DFT results

an Ir4BaSb12(100) slab (space group Im-3) (slab: large) was studied in RPBE, where its adsorption energy of OH by RPBE equals -0.34 eV, its adsorption energy of OOH by RPBE equals 3.05 eV and its adsorption energy of OH less that of OOH by RPBE equals -3.39 eV.

Within RPBE, the (110) surface of AlCr2O5 (space group Cmcm) is found to have an adsorption energy of OH by RPBE of 0.23 eV.